Calculated properties

| compound | system | functional | remark | result |
|---|---|---|---|---|
| subsurface F interstitial at the Rh(211) stepped surface | energetically most favourable site up to 2.15 Å into the slab, at 1.4 F atoms per square nanometre | BEEF-vdW on rescaled rev-vdW-DF2 geometries | the same calculation in rev-vdW-DF2 missed its lab check on pure metals; a host atom moved far off its site | F absorption energy relative to gas-phase HF − ½ H2 (negative = exothermic) 3.55 eV; energy relative to the F adatom 4.01 eV |
| Ti(0001) with subsurface interstitial S | energetically most favourable site up to 2.15 Å into the slab, at 1.9 S atoms per square nanometre | RPBE on rescaled rev-vdW-DF2 geometries | the same calculation in rev-vdW-DF2 missed its lab check on pure metals; magnetic, but relaxed without spin | absorption energy (S referenced to gas-phase H2S − H2, negative = exothermic) -1.37 eV; energy relative to the S adatom 1.61 eV |